r²SCAN+D3(BJ) gives ScCsH2P2O8 in #14 a min. optical phonon freq. at Γ (imag. as negative) of 37.38 1/cm, a mean clamped-ion dielectric constant of 2.744 and an orientationally averaged refractive index in the long-wavelength limit of 1.657.
MACE-MPA-0 (machine-learned potential) predicts that pyrochlore Os2Lu2O7 has a min. optical phonon freq. at Γ (imag. as negative) of 13.95 1/cm.
PET-OMat-S (machine-learned potential) predicts that CuCo4Ti3 in #166 has a min. optical phonon freq. at Γ (imag. as negative) of 120.3 1/cm.
r2SCAN gives SrCu2Ga2 in P4/nmm a min. optical phonon freq. at Γ (imag. as negative) of 34.36 1/cm.